DFT results

freestanding HfO2 membrane with (001) faces and 6 cation layers, derived from the monoclinic P21/c polymorph, 2×1 in-plane supercell, bare slab, 1 Nb replacing Hf plus 1 N replacing O in a 53 Å² cell, dopants in the topmost cation layer
functional: LDA on r2SCAN+rVV10 geometries
remark: not checked against measurements
Nb solution energy with monoclinic NbON as source and monoclinic HfO2 as sink: -0.272 eV per Nb
doping-induced shift of the dopant-side vacuum level relative to the far-side vacuum level: -0.01 eV

freestanding ZrO2 membrane with (001) faces and 6 cation layers, derived from the polar oIII polymorph (Pca2_1), polarization along c, 1×2 cell, OH⁻-capped positive face and H⁺-capped negative face with 2 of each per cell, 1 Nb replacing Zr and 1 N replacing O per 53 Å² cell, dopants in the outermost cation layer of the OH⁻-capped face
functional: r2SCAN on r2SCAN+rVV10 geometries
remark: not checked against measurements; includes a lasting rearrangement of the host
Nb solution energy with monoclinic NbON as source and monoclinic ZrO2 as sink: -0.663 eV per Nb